PBEsol on HSE06 geometries run on monoclinic HfO2 (P21/c), interstitial H next to interstitial O, charge 0, spin 1/2, about C1 symmetry, nucleus: Hf with 7 O at 2.04 to 2.24 Å, 4.32 Å from the atom with the most spin (remark: this charge is never the stable one; the isotropic part lacks core polarization) finished: isotropic hyperfine coupling constant of ¹⁷⁷Hf = 8.14 MHz, ¹⁷⁷Hf anisotropic hyperfine parameter b (A∥ = a + 2b) = 1.54 MHz
DD-PBE0 on HSE06 geometries run on ordered Hf0.5Zr0.5O2 (Pc, no. 7), complex formed by a vacant oxygen site and aluminum substituting for hafnium, polar orthorhombic phase, Hf and Zr in alternate (001) planes, charge +2, spin 1/2, on the O site with 2 Hf and 2 Zr at a mean 2.19 Å, about C1 symmetry, nucleus: Hf with 7 O at 2.05 to 2.29 Å, 3.75 Å from the atom with the most spin (remark: the isotropic part lacks core polarization) finished: isotropic hyperfine coupling constant of ¹⁷⁷Hf = -6.12 MHz, ¹⁷⁷Hf anisotropic hyperfine parameter b (A∥ = a + 2b) = 0.27 MHz